* Pb2SSe (space group Imma): HSE03 (remark: doubtful: it includes the strain energy of another functional's geometry) energy relative to the R-3m order 4.244 meV/atom
* ReSTe (space group P-6m2): LAK density of states within about 0.2 eV of the Fermi level 0.484 states/eV per atom, spin polarisation near the Fermi level 40.17 %, largest spin moment on one atom 1.170 μB
* CaPbO3 (space group Pm-3m): DFT-PBEsol (remark: doubtful) density of states within about 0.2 eV of the Fermi level 0.077 states/eV per atom
* In2GaAlO6 (space group R3): RPBE energy of formation -1.86 eV per atom
* CdI₂, two-dimensional crystal: PBE+D3(BJ) ionization potential 6.30 eV
* InGeSbTe4 (space group I-4m2): DFT (LDA) density of states within about 0.2 eV of the Fermi level 0.392 states/eV per atom
* C15 Laves phase BaPd2 (space group Fd-3m), +1.6% biaxial strain in the (001) plane: DFT-r2SCAN density 8.925 g/cm³, mean distance to the nearest neighbour 2.979 Å, shortest distance from Ba to its first shell of neighbours 3.278 Å, longest distance from Ba to its first shell of neighbours 3.486 Å, strain normal to the (001) plane -2.044 %
* V3Te2Se (space group P-6m2): DFT-PBE density of states within about 0.2 eV of the Fermi level 0.911 states/eV per atom, spin polarisation near the Fermi level 39.62 %, largest spin moment on one atom 2.227 μB
* rhombohedral BiFeO₃ (space group R3c), P = 5 GPa: PBEsol+U largest spin moment on one atom 4.029 μB [measured: BiFeO3 (R3c) at ambient pressure: ordered moment = 3.8 μB (for Fe, approximate)]
* TaSn₂S₃Se₃ (space group P3m1): PBE+D3(BJ) volume 22.5 Å³ per atom
* Au₂BiScO₄ (space group P-3m1): vdW-DF-cx hole mass (harmonic mean over directions) 1.351 m_e
* Ti₃VSi₄ (space group Pmmm), -3% (010) biaxial strain: DFT-PBE volume 13.8 Å³ per atom